First-principles data

Compound, Space group, System, Method, "Near-Fermi-level density of states (DOS, window half-width ≈ 0.2 eV) [states/eV per atom]"
tetragonal CaPdGa₂Ge, "I4mm, tetragonal", -, DFT (r2SCAN), 0.292
Ca3Mg2Zn2, -, "(100) film, about 11 Å thick (on the ordered crystal's own axes), with In for the outermost Mg", DFT-PBEsol, 0.867
Ti6O, Cmmm, -, DFT-PBEsol, 0.756
trigonal CaLa₂Te₃, "P3̄m1, trigonal", "(101̄0)-oriented surface, 15.5 Å film", DFT (LDA), 0.606
tetragonal RhSn₄, "P4/nbm, tetragonal", "(100)-oriented surface, 12.6 Å film", hybrid DFT (HSE06), 0.397
cubic Nb₃Cr, "Fm3̄m, cubic", "(110)-oriented surface, 4.5 Å film", SOGGA, 1.506
La2Sc, R32, "(10-10) surface, 7.1 Å film", HSE12s+SOC, 1.379
monoclinic ordered PtS₀.₅Te₁.₅, "C2/m, monoclinic", "freestanding sheet, 2 layers", rVV10, 0.164